Computed values

Within DFT (r2SCAN), BaFeRuGe2 (I-4m2) is found to have a heat of formation of -0.36 eV atom⁻¹.

Within DFT (r2SCAN), Ba2Ga3O18Pa3Sr3Ti (#143) is found to have a heat of formation of -3.13 eV atom⁻¹.

Within HSE06+D3, Br2Cl2Re (#10) is found to have a volume per atom of 24.2 A^3/atom.

Experimentally, Ga2Te3 (sphalerite type, F-43m) has a band gap of 1.1 eV. Ga2Te3 (gallium sesquitelluride) (#9) was studied in r²SCANh, where its theoretical Eg equals 1.44 eV.

Ti2Mn3Al (P63/mmc) was studied in DFT-PBEsol, where its modulus of rigidity equals 83 GPa and its Young's modulus (Y) equals 220 GPa.

N4Sr4Zr (#2) (spin-paired calculation) was studied in DFT (r2SCAN), where its density equals 4.65 g/cm^3 and its crystal binding energy relative to isolated atoms equals 4.69 eV atom⁻¹.

Within PBEsol+DMFT at 600 K with a fixed double counting, Mn4ScTa (#160) (double counting: fixed, bands: pbesol, kelvin: 600) is found to have a magnetic-ion share of the DMFT DOS at the gap edge where that share is smaller (0 if gapless or if a wide band sets the gap) of 0.00 %.

EuTiCr3As5 (P63mc) was studied in DFT (r2SCAN) (remark: the magnetic order is undecided), where its magnetic moment equals 0.90 μB/atom.

Within r²SCAN+U, Co2MnO6Si (#13) is found to have a magnetic moment of 0.30 μB/atom.

Within DFT (r2SCAN), FeTa4W (#123) is found to have a volume per atom of 16.5 A^3/atom.

AuCuSe (#11) was studied in r²SCAN+rVV10, where its density equals 10.06 g/cm^3, its ΔE vs. competing phases equals 33 meV/atom, its crystal binding energy relative to isolated atoms equals 3.64 eV atom⁻¹ and its DOS(EF) equals 0.35 per eV per atom.

Within DFT (r2SCAN), Mo2Ni3Si3Tc (#62) is found to have a bulk modulus of 248 GPa.

Within r²SCAN+rVV10, Co2La2S5 (#115) is found to have a heat of formation of -1.55 eV atom⁻¹.

Within DFT (r2SCAN), BaLa3O3 (#5) is found to have a volume per atom of 25.2 A^3/atom.

C3In5 (#164) was studied in DFT (r2SCAN), where its density equals 6.71 g/cm^3, its ΔE vs. competing phases equals 860 meV/atom, its crystal binding energy relative to isolated atoms equals 3.49 eV atom⁻¹ and its DOS(EF) equals 0.18 per eV per atom.

Within r²SCAN+rVV10, TaNb2Se5 (P63/mmc) is found to have a heat of formation of -0.91 eV atom⁻¹.

Nb9VO25 (I-4) (gap: HSE06, wavelength: 589, thickness: 500) was studied in r²SCAN with independent particles and HSE06's gap, at 589 nm, where its n at 589 nm (for ħω < direct Eg) equals 2.31 and its birefringence Δn at 589 nm for a photon energy below the direct gap equals 0.057.

As2Sb4Te3 (#164) was studied in r²SCAN+D4, where its bulk modulus equals 35 GPa.

CuMoN4Zr2 (#1) was studied in DFT (r2SCAN), where its density equals 6.71 g/cm^3, its ΔE vs. competing phases equals 94 meV/atom, its crystal binding energy relative to isolated atoms equals 6.13 eV atom⁻¹ and its DOS(EF) equals 0.15 per eV per atom.

Within r²SCAN+rVV10, GeS3Se (#15) is found to have a heat of formation of -0.20 eV atom⁻¹.

Ag3Al2La3 (#25) was studied in DFT (r2SCAN), where its volume per atom equals 25.3 A^3/atom.

NiMnTi2N4 (Pc) was studied in DFT (r2SCAN), where its density equals 5.72 g/cm^3 and its crystal binding energy relative to isolated atoms equals 5.59 eV atom⁻¹.

NiO7W2 (#2) was studied in r²SCAN+U+rVV10, where its magnetic moment equals 0.00 μB/atom.

a (10-17)-oriented InSbSn3 surface (#166) was studied in r²SCAN+rVV10, where its vacuum work function equals 4.37 eV.

Within hybrid DFT (HSE06), Li3Mg2O6Os (#70) is found to have a theoretical lowest direct bandgap of 2.88 eV, a density of 5.46 g/cm^3 and a ΔE vs. competing phases of -20 meV/atom.

CoGe2Mn (#31) was studied in DFT (r2SCAN), where its magnetic moment equals 0.72 μB/atom.

Within DFT (r2SCAN), BiMn2Te (#62) is found to have a heat of formation of -0.22 eV atom⁻¹.

a (331)-oriented Co3Si surface (#225) was studied in DFT (r2SCAN), where its surface formation energy equals 2.28 J/m².

Within r²SCAN+rVV10, Hf3P4 (#164) is found to have a density of 8.33 g/cm^3, a crystal binding energy relative to isolated atoms of 6.05 eV atom⁻¹ and a DOS(EF) of 0.287 per eV per atom.

CuGe3MgN5 (#5) was studied in DFT (r2SCAN), where its magnetic moment equals 0.00 μB/atom.

ZnSc3HfNb5N10 (C2221) was studied in DFT (r2SCAN), where its theoretical Eg equals 0.22 eV.

C8MnTi15 (#160) was studied in DFT (r2SCAN), where its theoretical Eg equals 0.00 eV.